First-principles data

Sr2ZnO2(SeO4) (space group Pca21) by r2SCAN+rVV10 -> volume per atom 14.9 Å^3/atom
LaPd7Si2 (space group P21/m), spin-restricted by r2SCAN -> density 9.26 g cm⁻³, E_coh 4.84 eV per atom, DOS at the Fermi level 0.451 per eV per atom
LiMn3Te4 (space group Pm-3m), double counting: fixed, bands: r2scan, kelvin: 600 by r2SCAN+DMFT at 600 K with a fixed double counting, paramagnetic -> E_g (DMFT, paramagnetic) 0.0 eV, maximum persistent local moment μ_loc (one Cartesian component, paramagnetic DMFT) 4.26 μB, largest unscreened (instantaneous) local moment along one axis within DMFT 4.33 μB
Ge4Se3S (space group P-1) by r2SCAN+rVV10 -> bulk modulus B_0 29 GPa